{"compound": "Mg4Nb2O9", "space_group": "P-3c1", "method": "r²SCAN", "shear modulus [GPa]": 80, "Young's modulus [GPa]": 206}
{"compound": "In4SiSb2Te", "space_group": "I-42m", "method": "r2SCAN+rVV10", "energy of formation [eV/atom]": -0.17}
{"compound": "monoclinic Sn8WO12(SO4)7", "space_group": "C2", "method": "r2SCANh", "energy of formation [eV/atom]": -1.57}
{"compound": "monoclinic Sr8Mn4SnGe7O4S24", "space_group": "Cm", "method": "r²SCAN", "density [g/cm³]": 3.46, "energy above competing phases [meV/atom]": 1, "cohesive energy [eV/atom]": 4.38}